Ti4AlC2Sb (P-6m2, no. 187) was studied in GGA-PBEsol, where its density of states within about 0.4 eV of the Fermi level equals 0.503 states/eV per atom.
A nanosheet of GaS was studied in GGA-PBEsol, where its ionization potential equals 6.31 eV.
Within GGA-PBEsol, a neutral Cr vacancy in CrFeO3 (R-3) (40-atom cell) is found to have a mean outward shift of the defect site's first shell of neighbours of 0.178 Å and a largest shift of a host atom of 0.205 Å.
Within GGA-PBEsol, zinc-blende GaP (F-43m) is found to have a lattice constant a of 5.436 Å, a density of 4.163 g/cm³, a mean distance to the nearest neighbour of 2.354 Å and a shortest distance between two atoms of 2.354 Å. In experiments on it, a = 5.44 Å (300 K) and the density is 4.13 g/cm³ (theoretical density).